Compound  Symmetry  System  observed  Method  Computed E<sub>g</sub> [eV]
ordered Al<sub>0.125</sub>In<sub>0.875</sub>P<sub>0.75</sub>As<sub>0.25</sub>  #5  -  -  PBE+rVV10L  0.41
pilsenite (Bi<sub>4</sub>Te<sub>3</sub>)  -  (11-20) slab, 11.1 Å thick  -  PBEsol  0.00
rutile SnO2  P42/mnm  (001) surface, 4.9 Å film  SnO2 (P42/mnm): band gap 3.6 eV (n-type)  LDA  0.21
monoclinic ZrO<sub>2</sub>(0 0 1) slab  #14  10.6 Å thick  bulk ZrO2 (monoclinic, P21/c): band gap 5.83 eV (direct)  HSE06@PBE  5.83
NaLaZnCd<sub>3</sub>P<sub>4</sub>  #6  -  -  HSE06@PBE  1.34
In<sub>4</sub>Ga<sub>2</sub>As<sub>3</sub>Sb<sub>3</sub>  #5  -  -  WC  0.00
ordered SrHf<sub>0.5</sub>Zr<sub>0.5</sub>O<sub>3</sub>  #53  -  -  PBE  3.76
rock salt SrS(0 0 1) slab  -  14.8 Å thick  bulk SrS (Fm-3m): band gap 4.1 eV (298 K)  PBEsol  2.26